Formula  System  Theory  Remark  Result
Rh(111) surface under thermal ALD of Rh with RhCl3, O2 and CH3OH supplied in turn  doses: 10 Pa for 2 s then 100 Pa for 10 s then 100 Pa for 10 s, with 5 s purges  a mean-field microkinetic model on rev-vdW-DF2 (worse than guessing on published processes)  this model missed its lab check; no growth of Rh, with solid RhO2 favoured; that may be false, as this functional puts deposition too far uphill; growth may be false, as a reactant would probably just condense  net Rh gain per ALD cycle at a substrate temperature of 100 °C 0.00 atoms/nm²; net Rh gain per ALD cycle at a substrate temperature of 200 °C 0.00 atoms/nm²; net Rh gain per ALD cycle at a substrate temperature of 300 °C 0.00 atoms/nm²
thermal ALD of RhSi on silicon-terminated RhSi(011) (MnP structure type, b < a < c) with RhH(PF3)4 as the precursor followed by the co-reactants SiHCl3 and then H2  doses: 10 Pa for 2 s then 100 Pa for 10 s then 100 Pa for 10 s, with 5 s purges  a mean-field microkinetic model on RPBE//rev-vdW-DF2 (worse than guessing on published processes)  this model missed its lab check; growth from the precursor alone may be false; no growth of RhSi; that may be false, as this functional puts deposition too far uphill  net Rh gain per ALD cycle at a substrate temperature of 400 °C 0.00 atoms/nm²; net Si gain per ALD cycle at a substrate temperature of 400 °C 0.00 atoms/nm²